Calculated properties

| crystal | symmetry | system | functional | remark | formation energy [eV] |
|---|---|---|---|---|---|
| GaSc6YN8 | Pmm2, orthorhombic | neutral N interstitial (N(i)), 32-atom simulation cell, with respect to the elemental phases | DFT-PBEsol | - | 1.70 |
| Pd4YSb2 | P42/mnm, tetragonal | neutral Pd monovacancy (V(Pd)), 28-atom simulation cell, with respect to the elemental phases | PET-OMAD-S (machine-learned potential) | - | 1.05 |
| cubic Laves phase Co2Sc | - | neutral Sc on the Co site (Sc(Co)), supercell size: 24 atoms, chemical potential limit: Sc-rich | BEEF-vdW | - | 0.71 |
| Ti7ZrC4 | Pm, monoclinic | neutral C monovacancy (V(C)) (site 3 of 3), 36-atom simulation cell, with respect to the elemental phases | PET-MAD-S 1.6 (machine-learned potential) | - | 3.29 |
| Ga8Te3Se5 | Pm, monoclinic | neutral Se on the Te site (Se(Te)) (site 2 of 3), 32-atom simulation cell, with respect to the elemental phases | rVV10 | - | -0.56 |
| Al7Au | Fm-3m, cubic | neutral Au monovacancy (V(Au)), supercell size: 64 atoms, chemical potential limit: Au-rich | DFT-r2SCAN | doubtful | 1.49 |
| InNb15 | Pm-3m, cubic | neutral In on the Nb site (In(Nb)) (site 3 of 4), supercell size: 32 atoms, chemical potential limit: Nb-rich | DFT-HSE06 | doubtful: it includes the strain energy of another functional's geometry | 0.45 |
| CuAlSeTe | I212121 | neutral Se vacancy, 32-atom cell, from the pure elements | DFT (LDA) | doubtful: it includes the strain energy of another functional's geometry | 3.38 |
| Al3AgTi | R3m, rhombohedral | neutral Ti on the Al site (Ti(Al)) (next to 9 Al and 3 Ti), 35-atom simulation cell, with respect to the elemental phases | DFT-r2SCAN | - | -0.47 |
| Ag7Cu3 | R-3m | neutral Cu vacancy (12-fold site), 40-atom cell, Cu-rich | DFT-r2SCAN | - | 0.83 |
| CaCsN3O6 | R3, rhombohedral | neutral Cs interstitial (Cs(i)), 44-atom simulation cell, with respect to the elemental phases | DFT-PBEsol | - | 1.49 |
| AlFeMnNb | F-43m, cubic | neutral Al on the Fe site (Al(Fe)), 32-atom simulation cell, with respect to the elemental phases | DFT-PBEsol | - | 0.77 |
| Ga2SeS | - | neutral Ga monovacancy (V(Ga)) (next to 1 Ga, 2 S and 1 Se) in a sheet, 32-atom simulation cell, with respect to the elemental phases | r²SCAN+D3(BJ)-ATM | doubtful: it includes the strain energy of another functional's geometry | 3.05 |
| GaIn6As6Sb | P1, triclinic | neutral In interstitial (In(i)), 28-atom simulation cell, with respect to the elemental phases | r²SCAN+D4 | doubtful | 2.40 |
| La2Ir4CuAs3 | P-4m2 | neutral As-on-Ir antisite (site 2 of 3), 40-atom cell, from the pure elements | N12 | doubtful: it includes the strain energy of another functional's geometry | 1.23 |
| Ni4Zr3Ge2Si2 | C2/m, monoclinic | neutral Ni on the Ge site (Ni(Ge)), 33-atom simulation cell, with respect to the elemental phases | DFT-r2SCAN | - | 1.51 |
| ZnLaSbO | R-3m, rhombohedral | neutral Zn monovacancy (V(Zn)), 32-atom simulation cell, with respect to the elemental phases | DFT-r2SCAN | doubtful | 0.80 |
| ZrSnS2Te2 | P-3m1 | neutral Zr vacancy, 24-atom cell, from the pure elements | r²SCAN+D3(BJ) | - | 6.40 |
| CuPt3La4 | Pmm2, orthorhombic | neutral Pt monovacancy (V(Pt)) (site 1 of 3), 32-atom simulation cell, with respect to the elemental phases | DFT-PBEsol | - | 2.23 |
| Ga4Pd3Ba | P4/mmm, tetragonal | neutral Ga monovacancy (V(Ga)), 32-atom simulation cell, with respect to the elemental phases | optB88-vdW | doubtful: it includes the strain energy of another functional's geometry | 1.10 |
| Cd2OsC6N6 | P-31m, trigonal | neutral Cd monovacancy (V(Cd)), 30-atom simulation cell, with respect to the elemental phases | MACE-MPA-0+D3(BJ) (machine-learned potential) | - | 2.88 |
| SnGe5Te6 | Pm | neutral Te vacancy (site 1 of 4), 24-atom cell, from the pure elements | DFT (LDA) | doubtful: it includes the strain energy of another functional's geometry | 2.20 |
| Al2Cu2NiIrTi2 | P-4m2, tetragonal | neutral Ni on the Cu site (Ni(Cu)) (site 2 of 2), 32-atom simulation cell, with respect to the elemental phases | DFT-r2SCAN | - | -0.45 |
| PdRh2Y5 | Fmmm, orthorhombic | neutral Y on the Rh site (Y(Rh)), 32-atom simulation cell, with respect to the elemental phases | DFT-HSE06 | doubtful: it includes the strain energy of another functional's geometry | 4.67 |
| Ni7PdGeSi7 | Pm, monoclinic | neutral Si monovacancy (V(Si)) (site 3 of 7), 32-atom simulation cell, with respect to the elemental phases | rev-vdW-DF2 | doubtful: it includes the strain energy of another functional's geometry | 1.67 |
| GaTl2YI6 | R3, rhombohedral | neutral H in an interstitial position (H(i)), 30-atom simulation cell, with respect to the elemental phases | DFT-PBEsol | - | 1.00 |
| CdCu2Ca5 | I4/mcm, tetragonal | neutral Cd monovacancy (V(Cd)), 32-atom simulation cell, with respect to the elemental phases | SevenNet-0 (machine-learned potential) | - | 0.97 |
| Sn3Zn5Sr2 | P4mm, tetragonal | neutral Sn monovacancy (V(Sn)) (site 2 of 3), 30-atom simulation cell, with respect to the elemental phases | DFT-r2SCAN | - | 1.08 |
| WMnGa2O8 | Cmmm, orthorhombic | neutral H in an interstitial position (H(i)), 24-atom simulation cell, with respect to the elemental phases | N12 | doubtful: it includes the strain energy of another functional's geometry | -0.80 |
| SnNiPtSc | F-43m, cubic | neutral Ni on the Sn site (Ni(Sn)), 32-atom simulation cell, with respect to the elemental phases | DFT-PBEsol | - | 1.20 |
| Al3In3P2Sb4 | P1, triclinic | neutral Sb monovacancy (V(Sb)) (site 3 of 4), 24-atom simulation cell, with respect to the elemental phases | rSCAN | doubtful: it includes the strain energy of another functional's geometry | 2.32 |
| SnNbS2Se2 | P-3m1, trigonal | neutral Se monovacancy (V(Se)), 24-atom simulation cell, with respect to the elemental phases | r²SCAN+D3(BJ)+SOC | - | 2.25 |